{"formula": "TiPt₆Sn", "sg": "P4/mmm", "case": "Al substituting for Sn, 1 in every 4 substituted", "xc": "r²SCAN+SOC", "mean density of states in a window of roughly ±0.4 eV centred on EF [states/eV per atom]": 0.387}
{"formula": "rock-salt TiC", "sg": "Fm-3m", "xc": "r²SCAN+SOC", "mean density of states in a window of roughly ±0.4 eV centred on EF [states/eV per atom]": 0.126}
{"formula": "La3Pd4Zn4", "sg": "C2/m", "case": "Ga substituting for Zn, 1 in 12", "xc": "r²SCAN+D3(BJ)-ATM", "mean density of states in a window of roughly ±0.4 eV centred on EF [states/eV per atom]": 0.520}
{"formula": "RuRh₄", "sg": "C2/m", "xc": "LDA", "mean density of states in a window of roughly ±0.4 eV centred on EF [states/eV per atom]": 1.228}
{"formula": "BaHf₄S₈", "sg": "R3̄m", "case": "neutral vacant S site (site 2 of 2), simulation box of 26 atoms", "xc": "r2SCAN", "mean density of states in a window of roughly ±0.4 eV centred on EF [states/eV per atom]": 0.372}
{"formula": "Pt₃Cu₂Al₃", "sg": "P4mm", "case": "neutral vacant Cu site (next to 4 Al and 8 Pt), simulation box of 32 atoms", "xc": "HSEsol", "mean density of states in a window of roughly ±0.4 eV centred on EF [states/eV per atom]": 0.289}
{"formula": "Sc₂SeS(112̄0) slab", "sg": "P6₃/mmc", "case": "slab thickness = 5.5 Å", "xc": "LDA", "mean density of states in a window of roughly ±0.4 eV centred on EF [states/eV per atom]": 0.625}
{"formula": "NbWMo₂Se₈", "sg": "Cm", "case": "neutral antisite W on the Mo sublattice (site 2 of 2), simulation box of 24 atoms", "xc": "rVV10", "mean density of states in a window of roughly ±0.4 eV centred on EF [states/eV per atom]": 0.371}
{"formula": "Hf₅Te₄", "sg": "I4/m", "case": "I substituting for Te, 1 in every 12 substituted", "xc": "PBEsol", "mean density of states in a window of roughly ±0.4 eV centred on EF [states/eV per atom]": 0.528}
{"formula": "TiPt6Zn", "sg": "P4/mmm", "xc": "MS-B86bl", "mean density of states in a window of roughly ±0.4 eV centred on EF [states/eV per atom]": 0.560}
{"formula": "La₄Ga₃Sn", "sg": "Pmm2", "case": "Cd substituting for Ga (site 1 of 3), 1 in every 12 substituted", "xc": "optPBE-vdW", "mean density of states in a window of roughly ±0.4 eV centred on EF [states/eV per atom]": 1.046}
{"formula": "Fe₄IrCoSi₂", "sg": "P4̄m2", "case": "Sn substituting for Si, 1 in every 8 substituted", "xc": "r2SCAN", "mean density of states in a window of roughly ±0.4 eV centred on EF [states/eV per atom]": 0.446, "electron spin polarization in an energy window around EF [%]": -4.62, "total magnetization of the cell [Bohr magnetons]": 41.88, "largest local magnetic moment (spin contribution) [Bohr magnetons]": 2.904}
{"formula": "Pt₄Cu", "sg": "I4/m", "xc": "HSE06", "mean density of states in a window of roughly ±0.4 eV centred on EF [states/eV per atom]": 0.647}
{"formula": "HfZrAl₄", "sg": "F4̄3m", "case": "Nb substituting for Zr, 1 in every 4 substituted", "xc": "PBEsol", "mean density of states in a window of roughly ±0.4 eV centred on EF [states/eV per atom]": 0.406}
{"formula": "TiVRu", "sg": "I4mm", "case": "Hf substituting for Ti, 1 in 9", "xc": "PBEsol", "mean density of states in a window of roughly ±0.4 eV centred on EF [states/eV per atom]": 0.541}
{"formula": "SrPdZnGa", "sg": "R3m", "case": "Ba substituting for Sr, 1 in every 8 substituted", "xc": "r2SCAN", "mean density of states in a window of roughly ±0.4 eV centred on EF [states/eV per atom]": 0.429}
{"formula": "Ti4VC2N3", "sg": "R3m", "case": "Pb substituting for Ti (site 1 of 4), 1 in 16", "xc": "SCAN+rVV10", "mean density of states in a window of roughly ±0.4 eV centred on EF [states/eV per atom]": 0.390}
{"formula": "La₈GeP₃Te₄", "sg": "R3̄m", "case": "I substituting for Te (site 1 of 2), 1 in every 8 substituted", "xc": "HSE06", "mean density of states in a window of roughly ±0.4 eV centred on EF [states/eV per atom]": 0.322}
{"formula": "Nb₉Mo₇", "sg": "Pm3̄m", "case": "Hf substituting for Nb (next to 7 Mo and 1 Nb), 1 in every 18 substituted", "xc": "r²SCAN+SOC", "mean density of states in a window of roughly ±0.4 eV centred on EF [states/eV per atom]": 0.827}
{"formula": "Nb6Mo5Ge", "sg": "Immm", "xc": "r2SCAN", "mean density of states in a window of roughly ±0.4 eV centred on EF [states/eV per atom]": 0.587}
{"formula": "AlB2-type ZrB₂", "xc": "LDA", "mean density of states in a window of roughly ±0.4 eV centred on EF [states/eV per atom]": 0.104}
{"formula": "FeAl₆", "sg": "Cmcm", "xc": "LDA", "mean density of states in a window of roughly ±0.4 eV centred on EF [states/eV per atom]": 0.333}
{"formula": "PdAl₂", "sg": "Fm3̄m", "case": "Ca substituting for Pd, Ca doping level: 12.5%", "xc": "r2SCAN", "mean density of states in a window of roughly ±0.4 eV centred on EF [states/eV per atom]": 0.316}
{"formula": "TiSnSb", "sg": "Fddd", "xc": "HSE12", "mean density of states in a window of roughly ±0.4 eV centred on EF [states/eV per atom]": 0.363}
{"formula": "Ru₅Ni₃Ir₃Co", "sg": "Imm2", "xc": "r2SCAN", "mean density of states in a window of roughly ±0.4 eV centred on EF [states/eV per atom]": 1.114, "electron spin polarization in an energy window around EF [%]": -7.60, "largest local magnetic moment (spin contribution) [Bohr magnetons]": 1.970, "mixing enthalpy with respect to Immm Ru₅Ir₆Co and Immm Ru₅Ni₆Co [meV atom⁻¹]": -1.321}
{"formula": "Ca₂RhAgN", "sg": "P4/mmm", "case": "Zr substituting for Ca, 1 in every 12 substituted", "xc": "r²SCAN+D3(BJ)-ATM", "mean density of states in a window of roughly ±0.4 eV centred on EF [states/eV per atom]": 0.378}
{"formula": "CaRh₂P₂", "sg": "I4/mmm", "xc": "HSEsol", "mean density of states in a window of roughly ±0.4 eV centred on EF [states/eV per atom]": 0.385}
{"formula": "Ag₆ZnGa₅", "sg": "C2/m", "xc": "SOGGA", "mean density of states in a window of roughly ±0.4 eV centred on EF [states/eV per atom]": 0.325}
{"formula": "Ca₃In₄Ge₂", "sg": "P31m", "case": "neutral interstitial Ge, simulation box of 27 atoms", "xc": "r2SCAN", "mean density of states in a window of roughly ±0.4 eV centred on EF [states/eV per atom]": 0.337}
{"formula": "Be₁₇Hf₂", "sg": "R3̄m", "case": "neutral vacant Be site (10-fold site), simulation box of 38 atoms", "xc": "PBEsol", "mean density of states in a window of roughly ±0.4 eV centred on EF [states/eV per atom]": 0.184}
{"formula": "W₈Cr", "sg": "I4/mmm", "xc": "HSE06", "mean density of states in a window of roughly ±0.4 eV centred on EF [states/eV per atom]": 0.344}
{"formula": "TaNb2", "sg": "Cmmm", "case": "neutral Ta-on-Nb antisite (next to 4 Nb and 4 Ta), 24-atom cell", "xc": "r²SCAN+SOC", "mean density of states in a window of roughly ±0.4 eV centred on EF [states/eV per atom]": 1.325}